Calculated properties

Formula  System  Theory  Remark  Standard Gibbs energy change at 25 °C [kJ/mol]
aqueous conversion of [Fe(NO3)(OH)(H2O)4] (octahedral, quintet, ligand bound by 1 O) to [Fe(NO3)(OH)(H2O)2] (trigonal bipyramidal, quintet, ligand bound by 2 O)  balanced by liquid water; ligand, in any protonation state: nitrate  LC-ωPBE-D3(BJ)/SMD//B3LYP-D4 with no outer waters  not checked against measurements  -10.8
the aqueous conversion of [WO2(C4H4O5)(OH)]⁻ (distorted octahedral, singlet, ligand bound by 1 alcohol O and 2 carboxyl O, protonated at carboxyl O) to [WO2(C4H4O5)(OH)]⁻ (trigonal bipyramidal, singlet, ligand bound by 1 alcohol O and 1 carboxyl O, protonated at carboxyl O)  ligand, in any protonation state: L-malate  LC-ωPBE-D3(BJ)/SMD//B3LYP-D4 with no outer waters  not checked against measurements  9.4
aqueous conversion of [Fe(C6H12NO4)(H2O)2]²⁺ (octahedral, sextet, ligand bound by 2 alcohol OH, 1 amine N and 1 carboxyl O, protonated at coordinated alcohol O ×2) to [Fe(C6H13NO4)(OH)(H2O)4]²⁺ (octahedral, sextet, ligand bound by 1 carboxyl O, protonated at alcohol O ×2 and amine N)  balanced by liquid water; ligand, in any protonation state: bicinate  ωB97M-V/SMD//B3LYP-D4 with 12 explicit outer waters and a learned potential's vibrations  not checked against measurements; unsure by about 10 kJ/mol  21.0
the aqueous conversion of [Hf(H2PO4)2(H2O)6]²⁺ (dodecahedral, singlet, ligand bound by 2 phosphoryl O, protonated at phosphoryl O ×4) to [Hf(H2PO4)2(H2O)5]²⁺ (square antiprismatic, singlet, ligand bound by 3 phosphoryl O, protonated at phosphoryl O ×4)  balanced by liquid water; ligand, in any protonation state: phosphate  LC-ωPBE-D3(BJ)/SMD//B3LYP-D4 with no outer waters  not checked against measurements  0.3
the aqueous conversion of [WO(C2O4)3]²⁻ (pentagonal bipyramidal, singlet, ligand bound by 6 carboxyl O) to [WO2(C2HO4)2(C2O4)]²⁻ (octahedral, singlet, ligand bound by 4 carboxyl O, protonated at carboxyl O ×2)  balanced by liquid water; ligand, in any protonation state: oxalate  r2SCAN-D4/SMD//B3LYP-D4 with no outer waters  not checked against measurements  32.1
aqueous conversion of [MoO3(HPO4)]²⁻ (tetrahedral, singlet, ligand bound by 1 phosphoryl O, protonated at phosphoryl O) to [MoO3(HPO4)(H2O)]²⁻ (octahedral, singlet, ligand bound by 2 phosphoryl O, protonated at phosphoryl O)  balanced by liquid water; ligand, in any protonation state: phosphate  PBE0-D3(BJ)/SMD//B3LYP-D4 with no outer waters  not checked against measurements  24.8
aqueous conversion of [Cd(C3H3O4)(H2O)5]⁺ (octahedral, singlet, ligand bound by 1 carboxyl O, protonated at carboxyl O) to [Cd(C3H3O4)(H2O)4]⁺ (octahedral, singlet, ligand bound by 2 carboxyl O, protonated at carboxyl O)  balanced by liquid water; ligand, in any protonation state: malonate  r2SCAN-D4/SMD//B3LYP-D4 with no outer waters  not checked against measurements  14.5
aqueous conversion of [Ba(H2O)9]²⁺ (tricapped trigonal prismatic, singlet) to [Ba(H2O)7]²⁺ (capped trigonal prismatic, singlet)  liquid water as the balancing species  r2SCAN-D4/SMD//B3LYP-D4 with no outer waters  not checked against measurements  5.3
aqueous conversion of [Ce(NO3)(H2O)7]²⁺ (capped square antiprismatic, doublet, ligand bound by 2 O) to [Ce(NO3)(H2O)6]²⁺ (dodecahedral, doublet, ligand bound by 2 O)  balanced by liquid water; ligand, in any protonation state: nitrate  ωB97M-V/SMD//B3LYP-D4 with no outer waters  not checked against measurements  3.3
aqueous conversion of [TiO(C4H6O5)(H2O)4]²⁺ (distorted octahedral, singlet, ligand bound by 1 carboxyl O, protonated at alcohol O and carboxyl O ×2) to [Ti(C4H5O5)(OH)(H2O)4]²⁺ (octahedral, singlet, ligand bound by 1 alcohol O, protonated at carboxyl O ×2)  balanced by liquid water; ligand, in any protonation state: L-malate  r2SCAN-D4/SMD//B3LYP-D4 with no outer waters  not checked against measurements  -28.3
aqueous conversion of [CuI2(H2O)]⁻ (distorted trigonal planar, singlet) to [CuI2]⁻ (linear, singlet)  liquid water as the balancing species  LC-ωPBE-D3(BJ)/SMD//B3LYP-D4 with no outer waters  not checked against measurements  -11.3
aqueous conversion of [Zn(C7H4O3)(H2O)4] (octahedral, singlet, ligand bound by 1 carboxyl O and 1 phenolic O) to [Zn(C7H5O3)(OH)(H2O)3] (trigonal bipyramidal, singlet, ligand bound by 1 carboxyl O, protonated at phenolic O)  balanced by liquid water; ligand, in any protonation state: salicylate  LC-ωPBE-D3(BJ)/SMD//B3LYP-D4 with no outer waters  not checked against measurements  6.0
aqueous conversion of [Ce(C7H3NO4)(H2O)6]⁺ (capped square antiprismatic, doublet, ligand bound by 2 carboxyl O and 1 ring N) to [Ce(C7H3NO4)(H2O)5]⁺ (dodecahedral, doublet, ligand bound by 2 carboxyl O and 1 ring N)  balanced by liquid water; ligand, in any protonation state: dipicolinate  r2SCAN-D4/SMD//B3LYP-D4 with no outer waters  not checked against measurements; Ce's f orbital was held fixed, which can move it by several kJ/mol  6.4
aqueous conversion of [Ge(C3H2O4)2(OH)(H2O)]⁻ (octahedral, singlet, ligand bound by 4 carboxyl O) to [Ge(C3H2O4)2(OH)]⁻ (trigonal bipyramidal, singlet, ligand bound by 4 carboxyl O)  balanced by liquid water; ligand, in any protonation state: malonate  PBE0-D3(BJ)/SMD//B3LYP-D4 with no outer waters  not checked against measurements  1.6
aqueous conversion of [Ca(NH2OH)(OH)(H2O)6]⁺ (dodecahedral, singlet, ligand bound by 1 amine N, protonated at O on N) to [Ca(NH2O)(H2O)6]⁺ (capped trigonal prismatic, singlet, ligand bound by 1 O on N)  balanced by liquid water; ligand, in any protonation state: hydroxylamine  PBE0-D3(BJ)/SMD//B3LYP-D4 with no outer waters  not checked against measurements  -7.0
aqueous conversion of [Fe(C6H5O7)(OH)(H2O)2]²⁻ (octahedral, quintet, ligand bound by 1 alcohol OH and 2 carboxyl O, protonated at coordinated alcohol O) to [Fe(C6H5O7)(OH)(H2O)3]²⁻ (octahedral, quintet, ligand bound by 1 alcohol OH and 1 carboxyl O, protonated at coordinated alcohol O)  balanced by liquid water; ligand, in any protonation state: citrate  r2SCAN-D4/SMD//B3LYP-D4 with no outer waters  not checked against measurements  26.1
aqueous conversion of [Pd(C10H12N2O8)]²⁻ (square planar, singlet, ligand bound by 2 amine N and 2 carboxyl O) to [Pd(C10H12N2O8)(H2O)]²⁻ (square planar, singlet, ligand bound by 2 amine N and 1 carboxyl O)  balanced by liquid water; ligand, in any protonation state: ethylenediaminetetraacetate  LC-ωPBE-D3(BJ)/SMD//B3LYP-D4 with no outer waters  not checked against measurements  22.7
octahedral-to-trigonal-bipyramidal coordination change from singlet [GaI2(H2O)4]⁺ to singlet [GaI2(H2O)3]⁺ in water  liquid water as the balancing species  PBE0-D3(BJ)/SMD//B3LYP-D4 with no outer waters  not checked against measurements  -3.2
aqueous conversion of [La(C2H3O2)(OH)(H2O)7]⁺ (capped square antiprismatic, singlet, ligand bound by 1 carboxyl O) to [La(C2H3O2)(OH)(H2O)4]⁺ (pentagonal bipyramidal, singlet, ligand bound by 2 carboxyl O)  balanced by liquid water; ligand, in any protonation state: acetate  ωB97M-V/SMD//B3LYP-D4 with no outer waters  not checked against measurements  -16.1
aqueous conversion of [Sn(C3H2O4)(OH)]⁻ (trigonal pyramidal, singlet, ligand bound by 2 carboxyl O) to [Sn(C3H2O4)(OH)(H2O)]⁻ (seesaw, singlet, ligand bound by 2 carboxyl O)  balanced by liquid water; ligand, in any protonation state: malonate  ωB97M-V/SMD//B3LYP-D4 with 12 explicit outer waters and a learned potential's vibrations  not checked against measurements; unsure by about 10 kJ/mol  5.0
aqueous conversion of [Fe(C6H15NO3)(H2O)5]³⁺ (octahedral, sextet, ligand bound by 1 alcohol O, protonated at alcohol O ×2 and amine N) to [Fe(C6H15NO3)(H2O)4]³⁺ (octahedral, sextet, ligand bound by 1 alcohol O and 1 alcohol OH, protonated at alcohol O, amine N and coordinated alcohol O)  balanced by liquid water; ligand, in any protonation state: triethanolamine  LC-ωPBE-D3(BJ)/SMD//B3LYP-D4 with no outer waters  not checked against measurements  14.1
the aqueous conversion of [Ce(H3SiO4)2(OH)(H2O)4] (distorted capped trigonal prismatic, doublet, ligand bound by 2 O, protonated at O ×6) to [Ce(H2SiO4)(H3SiO4)(H2O)5] (dodecahedral, doublet, ligand bound by 3 O, protonated at O ×5)  balanced by liquid water; ligand, in any protonation state: silicate  r2SCAN-D4/SMD//B3LYP-D4 with no outer waters  not checked against measurements; Ce's f orbital was held fixed, which can move it by several kJ/mol  15.2
aqueous conversion of [Ce(H2PO4)2(H2O)7]²⁺ (tricapped trigonal prismatic, singlet, ligand bound by 2 phosphoryl O, protonated at phosphoryl O ×4) to [Ce(H2PO4)(H3PO4)(OH)(H2O)5]²⁺ (dodecahedral, singlet, ligand bound by 2 phosphoryl O, protonated at phosphoryl O ×5)  balanced by liquid water; ligand, in any protonation state: phosphate  LC-ωPBE-D3(BJ)/SMD//B3LYP-D4 with no outer waters  not checked against measurements  -15.6
aqueous conversion of [La(SO4)(OH)(H2O)6] (distorted dodecahedral, singlet, ligand bound by 1 sulfuryl O) to [La(SO4)(OH)(H2O)4] (octahedral, singlet, ligand bound by 1 sulfuryl O)  balanced by liquid water; ligand, in any protonation state: sulfate  ωB97M-V/SMD//B3LYP-D4 with no outer waters  not checked against measurements  -0.6
aqueous conversion of [Fe(C5H7O2)(OH)(H2O)2] (distorted trigonal bipyramidal, quintet, ligand bound by 2 carbonyl O) to [Fe(C5H7O2)(OH)(H2O)] (tetrahedral, quintet, ligand bound by 2 carbonyl O)  balanced by liquid water; ligand, in any protonation state: acetylacetonate  r2SCAN-D4/SMD//B3LYP-D4 with no outer waters  not checked against measurements  -2.2
aqueous conversion of [Bi(SO4)(OH)(H2O)5] (distorted pentagonal bipyramidal, singlet, ligand bound by 1 sulfuryl O) to [Bi(SO4)(OH)(H2O)3] (octahedral, singlet, ligand bound by 2 sulfuryl O)  balanced by liquid water; ligand, in any protonation state: sulfate  ωB97M-V/SMD//B3LYP-D4 with no outer waters  not checked against measurements  -9.0
the aqueous conversion of [Ca(C2H5O7P2)(H2O)6]⁻ (distorted capped trigonal prismatic, singlet, ligand bound by 1 phosphoryl O, protonated at alcohol O and phosphoryl O) to [Ca(C2H5O7P2)(H2O)5]⁻ (pentagonal bipyramidal, singlet, ligand bound by 2 phosphoryl O, protonated at alcohol O and phosphoryl O)  balanced by liquid water; ligand, in any protonation state: 1-hydroxyethane-1,1-diphosphonate  r2SCAN-D4/SMD//B3LYP-D4 with no outer waters  not checked against measurements  -2.0
aqueous conversion of [Sn(C6H4O7)(H2O)]²⁻ (seesaw, singlet, ligand bound by 1 alcohol O and 2 carboxyl O) to [Sn(C6H5O7)(OH)]²⁻ (seesaw, singlet, ligand bound by 1 alcohol OH and 2 carboxyl O, protonated at coordinated alcohol O)  balanced by liquid water; ligand, in any protonation state: citrate  ωB97M-V/SMD//B3LYP-D4 with 12 explicit outer waters and a learned potential's vibrations  not checked against measurements; unsure by about 10 kJ/mol  40.0